aqueous cleavage of the Si-H bond of Si-H on the dimer of a nine-atom cage cut from Si(100) and capped with H (a cluster model of silicon) by OH⁻ with N(CH3)4⁺, associative mechanism, 3 additional explicit waters, preformed etchant complex at 1 mol/L by r²SCAN-D4/SMD//B3LYP-D4 (remark: this method missed its lab check) => Gibbs free energy of the reactant complex relative to the separated reactants at 25 °C 26.6 kJ/mol, first transition-state free energy referenced to the reactants at infinite separation (silicon–oxygen bond formation, 25 °C) 48.2 kJ/mol, ΔG of the adduct intermediate with respect to the separate reactants at 25 °C 25.0 kJ/mol, Gibbs free energy ΔG at 25 °C of the second transition state, in which the Si–H bond breaks and hydrogen is transferred, referenced to infinitely separated reactants 52.8 kJ/mol, relative Gibbs energy of the post-reaction complex (25 °C, separated reactants as zero) -63.7 kJ/mol
the aqueous cleavage of the Si-O bond of SiF3-OGa(OH)2(H2O) (a cluster model of a silicate of Ga) by H3PO4, 3 further explicit waters, etchant at 1 mol/L, associative path by r²SCAN-D4/SMD//B3LYP-D4 (remark: this method missed its lab check; includes the metal's uptake of water; the metal may hold too few waters; forms with a further bridge, which can be much lower, were left out) => Gibbs free energy of the reactant complex relative to the separated reactants at 25 °C -35.6 kJ/mol, first transition-state free energy referenced to the reactants at infinite separation (silicon–oxygen bond formation, 25 °C) -2.6 kJ/mol, Gibbs energy change from the separated reactants to the first intermediate (adduct) at 25 °C -21.9 kJ/mol, ΔG‡ of TS2 (2 H transfers) measured from the separated reactants at 25 °C -7.4 kJ/mol, second-intermediate free energy referenced to the free reactants (adduct, 25 °C) -17.3 kJ/mol, TS3 free energy referenced to the free reactants (Si-O bond making, 25 °C) 0.3 kJ/mol
the aqueous oxidation of the Si-Si bond of SiH(OSiH3)(SiH3)-SiH3 (a cluster model of silicon's native oxide) by peracetic acid with HF, 3 further explicit waters, etchant at 1 mol/L, its parts already together, multistep oxidation by PBE0-D3(BJ)/SMD//B3LYP-D4 (remark: this method missed its lab check) => Gibbs free energy of the reactant complex relative to the separated reactants at 25 °C 21.2 kJ/mol, G$_{rel}$ of the 1st TS (Si–O formation with 3-fold H transfer, 25 °C, separated reactants as reference) 81.5 kJ/mol, ΔG of the adduct intermediate with respect to the separate reactants at 25 °C 73.6 kJ/mol, ΔG(25 °C) for separated reactants → TS2 (Si–Si and O–O cleavage with Si–O formation and H transfer) 81.8 kJ/mol, relative Gibbs energy of the post-reaction complex (25 °C, separated reactants as zero) -484.9 kJ/mol
HF$_2$⁻ attack with Si–N bond breaking at the Si(NH$_2$)$_2$-NH site of a Si(NH$_2$)$_2$NH(SiH$_2$NH)$_3$ ring cluster representing silicon nitride in aqueous medium, 3 additional explicit H₂O, etchant at 1 mol L⁻¹, associative reaction path by LC-ωPBE-D3(BJ)/SMD//B3LYP-D4 (remark: this method missed its lab check) => Gibbs free energy of the reactant complex relative to the separated reactants at 25 °C 16.1 kJ/mol, first transition-state free energy referenced to the reactants at infinite separation (silicon–fluorine bond formation, 25 °C) 37.5 kJ/mol, Gibbs energy change from the separated reactants to the first intermediate (adduct) at 25 °C -19.5 kJ/mol, ΔG‡ of TS2 (2 H transfers) measured from the separated reactants at 25 °C 40.0 kJ/mol, second-intermediate free energy referenced to the free reactants (adduct, 25 °C) 22.7 kJ/mol, ΔG(TS3, Si–N cleavage) vs. separated reactants at 25 °C 30.5 kJ/mol
aqueous YF$_2$(H$_2$O)-OY(OH)$_2$(H$_2$O) + H$_2$O$_2$ reaction (Y–O cleaved, etchant O–O bond preserved, Y$_2$O$_3$ cluster model), 1 M etchant, 3 more waters treated explicitly, bond from the metal to the incoming group forms first by ωB97M-V/SMD//B3LYP-D4 (remark: this method missed its lab check; includes the metal's uptake of water; the metal may hold too few waters; forms with a further bridge, which can be much lower, were left out) => Gibbs free energy of the reactant complex relative to the separated reactants at 25 °C -79.7 kJ/mol, first transition-state free energy referenced to the reactants at infinite separation (yttrium–oxygen bond formation, 25 °C) -72.2 kJ/mol, free-energy difference at 25 °C (first intermediate, with the bond intact and a non-water entering group attached to the metal, minus separated reactants) -83.2 kJ/mol, Gibbs free energy of the second intermediate (bond intact, new non-water ligand on the metal) relative to the separated reactants at 25 °C -95.1 kJ/mol, free energy of intermediate 3 with respect to the isolated reactants at 25 °C (bond not yet cleaved, metal bearing a new group other than water) -97.8 kJ/mol, ΔG‡ of TS4 (Y–O bond scission) measured from the separated reactants at 25 °C -54.0 kJ/mol
SiH$_2$(OH)–GeH$_3$ + H2O (aqueous Si–Ge cleavage assisted by H$_3$PO$_4$, SiGe cluster model), with 3 extra water molecules treated explicitly, 1 mol L⁻¹ etchant, direct pathway involving no adduct by ωB97M-V/C-PCM//B3LYP-D4 (remark: this method missed its lab check) => Gibbs free energy of the reactant complex relative to the separated reactants at 25 °C 22.0 kJ/mol, Gibbs energy of the first transition state relative to the separated reactants (Si-O forms, Si-Ge breaks and 2 H transfers, 25 °C) 106.4 kJ/mol, Gibbs free energy of the intermediate (bond cleaved, new group on the central atom) relative to the separated reactants at 25 °C 80.4 kJ/mol, relative Gibbs energy of the post-reaction complex (25 °C, separated reactants as zero) -63.8 kJ/mol
aqueous cleavage of the Si-O bond of Si-OH at a corner of the cage Si4O6, whose other corners bear H (a cluster model of SiO2) by HF, 3 additional explicit H₂O, etchant at 1 mol L⁻¹, associative reaction path by ωB97M-V/C-PCM//B3LYP-D4 (remark: this method missed its lab check) => Gibbs free energy of the reactant complex relative to the separated reactants at 25 °C 24.2 kJ/mol, ΔG(TS3, Si–O cleavage) vs. separated reactants at 25 °C 38.0 kJ/mol
F⁻-induced scission of the Hf–O bond of Hf(OSiH$_3$)$_2$(OH)-OSiH$_3$ (a model cluster for Hf silicate) in water, 1 M etchant, 3 more waters treated explicitly, bond from the metal to the incoming group forms first by LC-ωPBE-D3(BJ)/SMD//B3LYP-D4 (remark: this method missed its lab check; includes the metal's uptake of water; the metal may hold too few waters; forms with a further bridge, which can be much lower, were left out) => Gibbs free energy of the reactant complex relative to the separated reactants at 25 °C -33.6 kJ/mol, first transition-state free energy referenced to the reactants at infinite separation (hafnium–fluorine bond formation, 25 °C) 8.1 kJ/mol, free-energy difference at 25 °C (first intermediate, with the bond intact and a non-water entering group attached to the metal, minus separated reactants) -66.9 kJ/mol, ΔG‡ of TS2 (2 H transfers) measured from the separated reactants at 25 °C -29.1 kJ/mol, Gibbs free energy of the second intermediate (bond intact, new non-water ligand on the metal) relative to the separated reactants at 25 °C -36.9 kJ/mol, ΔG(TS3, Hf–O cleavage) vs. separated reactants at 25 °C -4.6 kJ/mol
aqueous-phase scission of the germanium–oxygen bond in Ge(OH)$_3$-OGe(OH)$_3$ (a molecular model for GeO$_2$) by the F⁻ ion, 2 additional explicit H₂O, etchant at 1 mol L⁻¹, associative reaction path by PBE0-D3(BJ)/SMD//B3LYP-D4 (remark: this method missed its lab check) => Gibbs free energy of the reactant complex relative to the separated reactants at 25 °C -15.9 kJ/mol, first transition-state free energy referenced to the reactants at infinite separation (germanium–fluorine bond formation, 25 °C) 3.9 kJ/mol, ΔG of the adduct intermediate with respect to the separate reactants at 25 °C -14.2 kJ/mol, ΔG$_{TS2}$ relative to the free reactants (Ge-O breaking, T = 25 °C) 37.1 kJ/mol, relative Gibbs energy of the post-reaction complex (25 °C, separated reactants as zero) -15.5 kJ/mol
aqueous OH⁻ etching of the Si-O bond of Si(CH$_3$)$_2$-O in the ring cluster Si(CH$_3$)$_2$O(SiH$_2$O)$_3$ (model of a low-k organosilicate dielectric), 3 additional explicit H₂O, etchant at 1 mol L⁻¹, associative reaction path by r²SCAN-D4/SMD//B3LYP-D4 (remark: this method missed its lab check) => Gibbs free energy of the reactant complex relative to the separated reactants at 25 °C 33.7 kJ/mol, first transition-state free energy referenced to the reactants at infinite separation (silicon–oxygen bond formation, 25 °C) 65.5 kJ/mol, ΔG of the adduct intermediate with respect to the separate reactants at 25 °C 47.7 kJ/mol, ΔG$_{TS2}$ relative to the free reactants (Si-O breaking, T = 25 °C) 55.3 kJ/mol, relative Gibbs energy of the post-reaction complex (25 °C, separated reactants as zero) -11.8 kJ/mol
Si–N bond cleavage by F⁻ in the silicon nitride cluster model Si(NH$_2$)$_3$-NH$_2$ in aqueous solution, 6 additional explicit H₂O, etchant at 1 mol L⁻¹, associative reaction path by ωB97M-V/SMD//B3LYP-D4 (remark: this method missed its lab check) => Gibbs free energy of the reactant complex relative to the separated reactants at 25 °C 11.7 kJ/mol, first transition-state free energy referenced to the reactants at infinite separation (silicon–fluorine bond formation, 25 °C) 44.3 kJ/mol, Gibbs energy change from the separated reactants to the first intermediate (adduct) at 25 °C 34.0 kJ/mol, free energy of the hydrogen-transfer transition state TS2 with respect to the isolated reactants at 25 °C 36.5 kJ/mol, second-intermediate free energy referenced to the free reactants (adduct, 25 °C) 17.8 kJ/mol, ΔG(TS3, Si–N cleavage) vs. separated reactants at 25 °C 34.9 kJ/mol
water-induced splitting of the Si–N linkage of SiF$_3$-N(SiH$_3$)$_2$ (a molecular model of silicon nitride) in aqueous media, associative route in pure H₂O, 2 explicit waters in addition to the reactants by ωB97M-V/C-PCM//B3LYP-D4 (remark: this method missed its lab check) => Gibbs free energy of the reactant complex relative to the separated reactants at 25 °C 28.0 kJ/mol, first transition-state free energy referenced to the reactants at infinite separation (silicon–oxygen bond formation, 25 °C) 28.8 kJ/mol, Gibbs energy change from the separated reactants to the first intermediate (adduct) at 25 °C 12.6 kJ/mol, free energy of the second transition state (formation of the Si–O bond) relative to the isolated reactants at 25 °C 46.0 kJ/mol, second-intermediate free energy referenced to the free reactants (adduct, 25 °C) 35.2 kJ/mol, ΔG‡ for Si-O cleavage with H transfer via TS3 measured from the separated reactants at 25 °C 43.7 kJ/mol
aqueous oxidation of the Si-H bond of SiH(NH$_2$)$_2$-H (a cluster model of H-rich nitride or polysilazane) by H$_2$O$_2$, stepwise oxidative pathway, 1 M etchant, 3 added explicit waters by DLPNO-CCSD(T)/CBS//B3LYP-D4 plus ωB97M-V/SMD solvation (remark: this method missed its lab check) => Gibbs free energy of the reactant complex relative to the separated reactants at 25 °C 23.9 kJ/mol, G$_{rel}$ of the 1st TS (Si–O formation with 2-fold H transfer, 25 °C, separated reactants as reference) 76.6 kJ/mol, Gibbs energy change from the separated reactants to the first intermediate (adduct) at 25 °C 61.2 kJ/mol, second-intermediate free energy referenced to the free reactants (adduct, 25 °C) -4.4 kJ/mol, third transition-state free energy at 25 °C for silicon–oxygen bond formation with hydrogen transfer, referenced to infinitely separated reactants 50.4 kJ/mol, Gibbs energy of the third reaction intermediate (adduct) minus the summed Gibbs energies of the individual reactants at 25 °C 29.4 kJ/mol
aqueous Ga-Sb scission with HBr as the etching species (Ga(OH)$_2$(H$_2$O)-SbH$_2$ cluster for GaSb), reactants plus 3 explicit H2O, preformed etchant complex conc. 1 M, incoming group attaches to the metal first by ωB97M-V/SMD//B3LYP-D4 (remark: this method missed its lab check; includes the metal's uptake of water; the metal may hold too few waters) => Gibbs free energy of the reactant complex relative to the separated reactants at 25 °C -33.4 kJ/mol, first transition-state free energy referenced to the reactants at infinite separation (gallium–bromine bond formation, 25 °C) -15.3 kJ/mol, free-energy difference at 25 °C (first intermediate, with the bond intact and a non-water entering group attached to the metal, minus separated reactants) -47.9 kJ/mol, free energy of the hydrogen-transfer transition state TS2 with respect to the isolated reactants at 25 °C 59.2 kJ/mol, Gibbs free energy of the second intermediate (bond intact, new non-water ligand on the metal) relative to the separated reactants at 25 °C 19.4 kJ/mol, ΔG(TS3, Ga–Sb cleavage) vs. separated reactants at 25 °C 27.3 kJ/mol
aqueous cleavage of the Si-N bond of Si(SiH3)3-NHSiH3 (a cluster model of silicon-rich nitride) by HF with H3O⁺, associative mechanism, 3 additional explicit waters, preformed etchant complex at 1 mol/L by PBE0-D3(BJ)/SMD//B3LYP-D4 (remark: this method missed its lab check) => Gibbs free energy of the reactant complex relative to the separated reactants at 25 °C 12.3 kJ/mol, G$_{rel}$ of the 1st TS (Si–F formation with 2-fold H transfer, 25 °C, separated reactants as reference) 24.5 kJ/mol, ΔG of the adduct intermediate with respect to the separate reactants at 25 °C 6.1 kJ/mol, relative Gibbs energy of the post-reaction complex (25 °C, separated reactants as zero) -29.4 kJ/mol
reaction of NH$_2$OH, via its O atom, with the TiO$_2$ cluster model Ti(OH)$_3$-OTi(OH)$_3$ that breaks the Ti–O bond in aqueous solution, 1 M etchant, 3 more waters treated explicitly, bond from the metal to the incoming group forms first by r²SCAN-D4/SMD//B3LYP-D4 (remark: this method missed its lab check; includes the metal's uptake of water; the metal may hold too few waters; forms with a further bridge, which can be much lower, were left out) => Gibbs free energy of the reactant complex relative to the separated reactants at 25 °C -5.5 kJ/mol, G$_{rel}$ of the Ti–O bond-forming, H-transfer transition state TS1 (25 °C, zero at separated reactants) -3.9 kJ/mol, relative Gibbs energy ΔG of the intermediate (bond uncleaved, incoming non-water group bound to the metal, 25 °C, separated reactants as zero) -22.8 kJ/mol, ΔG$_{TS2}$ relative to the free reactants (Ti-O breaking, T = 25 °C) 22.2 kJ/mol, relative Gibbs energy of the post-reaction complex (25 °C, separated reactants as zero) 5.9 kJ/mol
the aqueous cleavage of the Mo-O bond of MoO2(OH)-OMoO2OH (a cluster model of MoO3) by OH⁻, 2 further explicit waters, etchant at 1 mol/L, hydrolysis by LC-ωPBE-D3(BJ)/SMD//B3LYP-D4 (remark: this method missed its lab check; includes the metal's uptake of water; the metal may hold too few waters; forms with a further bridge, which can be much lower, were left out) => Gibbs free energy of the reactant complex relative to the separated reactants at 25 °C -98.3 kJ/mol, activation free energy ΔG‡ for breaking the Mo-O bond at 25 °C (referenced to infinitely separated reactants) -69.6 kJ/mol, relative Gibbs energy of the post-reaction complex (25 °C, separated reactants as zero) -83.2 kJ/mol
Ga–N bond cleavage in GaCl$_2$(H$_2$O)-NHGa(OH)$_2$(H$_2$O) (a cluster model of GaN) by HF$_2$⁻ in aqueous solution, 1 M etchant, 3 more waters treated explicitly, bond from the metal to the incoming group forms first by ωB97M-V/C-PCM//B3LYP-D4 (remark: this method missed its lab check; includes the metal's uptake of water; the metal may hold too few waters; forms with a further bridge, which can be much lower, were left out) => Gibbs free energy of the reactant complex relative to the separated reactants at 25 °C -0.6 kJ/mol, first transition-state free energy referenced to the reactants at infinite separation (gallium–fluorine bond formation, 25 °C) 14.7 kJ/mol, free-energy difference at 25 °C (first intermediate, with the bond intact and a non-water entering group attached to the metal, minus separated reactants) -18.6 kJ/mol, free energy of the second transition state (Ga-F bond formation with 2 hydrogen transfers) with respect to the isolated reactants at 25 °C -8.3 kJ/mol, Gibbs free energy of the second intermediate (bond intact, new non-water ligand on the metal) relative to the separated reactants at 25 °C -31.6 kJ/mol, ΔG(TS3, Ga–N cleavage) vs. separated reactants at 25 °C 11.3 kJ/mol
aqueous cleavage of the Ge-Ge bond of Ge(OGeH$_3$)$_3$-GeH$_3$ (a cluster model of germanium under its native oxide) by HF$_2$⁻, 3 additional explicit H₂O, etchant at 1 mol L⁻¹, associative reaction path by PBE0-D3(BJ)/SMD//B3LYP-D4 (remark: this method missed its lab check) => Gibbs free energy of the reactant complex relative to the separated reactants at 25 °C 18.6 kJ/mol, first transition-state free energy referenced to the reactants at infinite separation (germanium–fluorine bond formation, 25 °C) 60.4 kJ/mol, Gibbs energy change from the separated reactants to the first intermediate (adduct) at 25 °C 39.7 kJ/mol, free energy of intermediate 2, with the bond cleaved and a new group on the centre, relative to the isolated reactants at 25 °C 132.7 kJ/mol, free energy of the H-transfer transition state TS3 relative to the isolated reactants at 25 °C 132.1 kJ/mol, relative Gibbs energy of the post-reaction complex (25 °C, separated reactants as zero) 16.6 kJ/mol
Si–Si bond-breaking reaction of NH$_4$⁺/F⁻ with SiF$_3$-SiH$_3$, a cluster model for silicon, in water, associative mechanism, 3 additional explicit waters, preformed etchant complex at 1 mol/L by DLPNO-CCSD(T)/CBS//B3LYP-D4 plus ωB97M-V/SMD solvation (remark: this method missed its lab check) => Gibbs free energy of the reactant complex relative to the separated reactants at 25 °C 34.9 kJ/mol, Gibbs energy change from the separated reactants to the first intermediate (adduct) at 25 °C -21.2 kJ/mol, free energy of the second transition state (formation of the Si–O bond) relative to the isolated reactants at 25 °C 8.2 kJ/mol, second-intermediate free energy referenced to the free reactants (adduct, 25 °C) 6.2 kJ/mol, Gibbs energy of the third transition state relative to the separated reactants, Si-Si breaks, 25 °C 64.3 kJ/mol, G(Int3) − G(separated reactants) at 25 °C (Int3: bond cleaved, new group on the centre) 47.8 kJ/mol
the aqueous cleavage of the Si-O bond of SiF3-OSi(OH)3 (a cluster model of SiO2) by water, no further explicit waters, etchant at 1 mol/L, associative path by r²SCAN-D4/SMD//B3LYP-D4 (remark: this method missed its lab check) => Gibbs free energy of the reactant complex relative to the separated reactants at 25 °C 1.9 kJ/mol, first transition-state free energy referenced to the reactants at infinite separation (silicon–oxygen bond formation, 25 °C) 21.3 kJ/mol, Gibbs energy change from the separated reactants to the first intermediate (adduct) at 25 °C 17.2 kJ/mol, free energy of the hydrogen-transfer transition state TS2 with respect to the isolated reactants at 25 °C 107.3 kJ/mol, second-intermediate free energy referenced to the free reactants (adduct, 25 °C) 39.0 kJ/mol, ΔG(TS3, Si–O cleavage) vs. separated reactants at 25 °C 39.7 kJ/mol
aqueous cleavage of the Si-N bond of Si(OPO(OH)2)(OH)2-NHSiH3 (a cluster model of nitride in phosphoric acid) by HF2⁻ with NH4⁺, associative mechanism, 3 additional explicit waters, preformed etchant complex at 1 mol/L by ωB97M-V/C-PCM//B3LYP-D4 (remark: this method missed its lab check) => Gibbs free energy of the reactant complex relative to the separated reactants at 25 °C 15.1 kJ/mol, G$_{rel}$ of the Si–F bond-forming, H-transfer transition state TS1 (25 °C, zero at separated reactants) 29.0 kJ/mol, ΔG of the adduct intermediate with respect to the separate reactants at 25 °C -35.9 kJ/mol, ΔG$_{TS2}$ relative to the free reactants (Si-N breaking, T = 25 °C) -22.0 kJ/mol, relative Gibbs energy of the post-reaction complex (25 °C, separated reactants as zero) -76.0 kJ/mol
H$_2$O$_2$ oxidation of the Si–H bond of the Si model cluster Si(SiH$_3$)$_3$–H in water, 1 extra explicit H2O, 1 M etchant, multistep oxidation by PBE0-D3(BJ)/SMD//B3LYP-D4 (remark: this method missed its lab check) => Gibbs free energy of the reactant complex relative to the separated reactants at 25 °C 27.9 kJ/mol, first transition-state free energy referenced to the reactants at infinite separation (silicon–oxygen bond formation, 25 °C) 146.2 kJ/mol, ΔG of the adduct intermediate with respect to the separate reactants at 25 °C 138.8 kJ/mol, ΔG‡ of TS2 measured from the separated reactants at 25 °C (H–O formation with Si–H and O–O scission) 149.0 kJ/mol, relative Gibbs energy of the post-reaction complex (25 °C, separated reactants as zero) -377.2 kJ/mol
Si(SiH$_3$)$_2$F-SiH$_3$ + OH⁻ + N(CH$_3$)$_4$⁺ (aqueous Si–Si cleavage, Si cluster model), associative mechanism, 3 additional explicit waters, preformed etchant complex at 1 mol/L by LC-ωPBE-D3(BJ)/SMD//B3LYP-D4 (remark: this method missed its lab check) => Gibbs free energy of the reactant complex relative to the separated reactants at 25 °C 16.7 kJ/mol, ΔG of the adduct intermediate with respect to the separate reactants at 25 °C -10.0 kJ/mol, TS2 free energy referenced to the infinitely separated reactants (Si–Si bond rupture and H transfer, 25 °C) 30.8 kJ/mol, relative Gibbs energy of the post-reaction complex (25 °C, separated reactants as zero) -92.1 kJ/mol
the aqueous oxidation of the Ge-Si bond of GeH3-SiH3 (a cluster model of SiGe) by ClO⁻, 3 further explicit waters, etchant at 1 mol/L, one-step oxidation by ωB97M-V/C-PCM//B3LYP-D4 (remark: this method missed its lab check) => Gibbs free energy of the reactant complex relative to the separated reactants at 25 °C 40.0 kJ/mol, Gibbs energy of the transition state relative to the separated reactants (Ge-O forms, Si-O forms, Ge-Si breaks and O-Cl breaks, 25 °C) 58.8 kJ/mol, relative Gibbs energy of the post-reaction complex (25 °C, separated reactants as zero) -380.2 kJ/mol
Si–O bond cleavage in Si(OSiH$_3$)F$_2$-OSiH$_3$ (a cluster model of SiO$_2$) by OH⁻ in aqueous solution, no extra explicit H2O, [etchant] = 1 M, associative mechanism by ωB97M-V/C-PCM//B3LYP-D4 (remark: this method missed its lab check; with so few waters the separated reactants lie too high, so the etchant seems too reactive) => Gibbs free energy of the reactant complex relative to the separated reactants at 25 °C 21.4 kJ/mol, first transition-state free energy referenced to the reactants at infinite separation (silicon–oxygen bond formation, 25 °C) 33.8 kJ/mol, ΔG of the adduct intermediate with respect to the separate reactants at 25 °C -137.0 kJ/mol, G(TS2) − G(separated reactants) for Si–O bond breaking with H transfer at 25 °C -67.3 kJ/mol, relative Gibbs energy of the post-reaction complex (25 °C, separated reactants as zero) -97.3 kJ/mol
Ge–O bond cleavage of the Ge(GeH$_3$)$_2$(OH)–OGeH$_3$ cluster (native GeOx model) by HCl in water, associative mechanism, 3 additional explicit waters, preformed etchant complex at 1 mol/L by r²SCAN-D4/SMD//B3LYP-D4 (remark: this method missed its lab check) => Gibbs free energy of the reactant complex relative to the separated reactants at 25 °C 6.2 kJ/mol, G$_{rel}$ of the Ge–Cl bond-forming, H-transfer transition state TS1 (25 °C, zero at separated reactants) 20.6 kJ/mol, ΔG of the adduct intermediate with respect to the separate reactants at 25 °C 15.6 kJ/mol, relative Gibbs energy of the post-reaction complex (25 °C, separated reactants as zero) 1.4 kJ/mol
water-induced splitting of the Si–N linkage of Si(NH$_2$)$_2$(OH)-NHSiH$_3$ (a molecular model of silicon nitride) in aqueous media, associative route in pure H₂O, 2 explicit waters in addition to the reactants by ωB97M-V/C-PCM//B3LYP-D4 (remark: this method missed its lab check) => Gibbs free energy of the reactant complex relative to the separated reactants at 25 °C 14.4 kJ/mol, G$_{rel}$ of the 1st TS (Si–O formation with 2-fold H transfer, 25 °C, separated reactants as reference) 70.7 kJ/mol, Gibbs energy change from the separated reactants to the first intermediate (adduct) at 25 °C 2.0 kJ/mol, free energy of the hydrogen-transfer transition state TS2 with respect to the isolated reactants at 25 °C 39.6 kJ/mol, second-intermediate free energy referenced to the free reactants (adduct, 25 °C) 41.3 kJ/mol, Gibbs energy of the third reaction intermediate (adduct) minus the summed Gibbs energies of the individual reactants at 25 °C 31.5 kJ/mol
Si-H cleavage reaction between F⁻(aq) and the SiH(GeH$_3$)(OH)-H cluster model of SiGe, 3 additional explicit H₂O, etchant at 1 mol L⁻¹, associative reaction path by r²SCAN-D4/SMD//B3LYP-D4 (remark: this method missed its lab check) => Gibbs free energy of the reactant complex relative to the separated reactants at 25 °C 9.1 kJ/mol, Gibbs energy change from the separated reactants to the first intermediate (adduct) at 25 °C 29.6 kJ/mol, free energy of intermediate 2, with the bond cleaved and a new group on the centre, relative to the isolated reactants at 25 °C 65.6 kJ/mol, Gibbs free energy change at 25 °C from the separated reactants to the third transition state (2 H transfers) 60.4 kJ/mol, relative Gibbs energy of the post-reaction complex (25 °C, separated reactants as zero) -55.2 kJ/mol
reaction of Si(NH$_2$)(OH)$_2$-N(SiH$_3$)$_2$ (Si3N4 cluster model) with two HF in water to break the Si–N bond, associative mechanism, 3 additional explicit waters, preformed etchant complex at 1 mol/L by r²SCAN-D4/SMD//B3LYP-D4 (remark: this method missed its lab check) => Gibbs free energy of the reactant complex relative to the separated reactants at 25 °C -15.6 kJ/mol, first transition-state free energy referenced to the reactants at infinite separation (silicon–fluorine bond formation, 25 °C) 6.6 kJ/mol, Gibbs energy change from the separated reactants to the first intermediate (adduct) at 25 °C -33.3 kJ/mol, ΔG‡ of TS2 (Si–F bond making with H transfer, 25 °C) measured from the separated reactants -3.6 kJ/mol, second-intermediate free energy referenced to the free reactants (adduct, 25 °C) -22.1 kJ/mol, Gibbs free energy change at 25 °C from the separated reactants to the third transition state (2 H transfers) -21.6 kJ/mol
the aqueous oxidation of the Ge-Ge bond of Ge(GeH3)2(OH)-GeH3 (a cluster model of germanium) by H2O2 with HF, 3 further explicit waters, etchant at 1 mol/L, its parts already together, multistep oxidation by ωB97M-V/C-PCM//B3LYP-D4 (remark: this method missed its lab check) => Gibbs free energy of the reactant complex relative to the separated reactants at 25 °C 19.6 kJ/mol, ΔG of the adduct intermediate with respect to the separate reactants at 25 °C 37.3 kJ/mol, ΔG(25 °C) for separated reactants → TS2 (Ge–Ge and O–O cleavage with Ge–O formation and H transfer) 148.8 kJ/mol, relative Gibbs energy of the post-reaction complex (25 °C, separated reactants as zero) -351.1 kJ/mol
breaking of the Si-N bond of Si(NH$_2$)$_2$-NH in the cyclic cluster Si(NH$_2$)$_2$NH(SiH$_2$NH)$_3$ (Si3N4 model) by the F⁻ anion in aqueous medium, 3 additional explicit H₂O, etchant at 1 mol L⁻¹, associative reaction path by PBE0-D3(BJ)/SMD//B3LYP-D4 (remark: this method missed its lab check) => Gibbs free energy of the reactant complex relative to the separated reactants at 25 °C 19.1 kJ/mol, first transition-state free energy referenced to the reactants at infinite separation (silicon–fluorine bond formation, 25 °C) 72.0 kJ/mol, Gibbs energy change from the separated reactants to the first intermediate (adduct) at 25 °C 41.2 kJ/mol, free energy of the hydrogen-transfer transition state TS2 with respect to the isolated reactants at 25 °C 84.3 kJ/mol, second-intermediate free energy referenced to the free reactants (adduct, 25 °C) 82.4 kJ/mol, Gibbs energy of the third reaction intermediate (adduct) minus the summed Gibbs energies of the individual reactants at 25 °C 82.7 kJ/mol